{"formula": "trigonal FHMgNiO₂", "sg": "P3m1", "xc": "r2SCAN+U", "remark": "the magnetic order is undecided", "maximum atomic magnetic moment μ_max [μB]": 1.68, "magnetic polarization J [T]": 0.13, "energy of the lowest non-ferromagnetic order relative to the ferromagnetic state [meV per magnetic atom]": -65}
{"formula": "Sr3Cr10O16", "sg": "P21/m", "xc": "r2SCAN+U", "remark": "the magnetic order is undecided", "maximum atomic magnetic moment μ_max [μB]": 2.99, "magnetic polarization J [T]": 0.00, "energy of the lowest non-ferromagnetic order relative to the ferromagnetic state [meV per magnetic atom]": -37}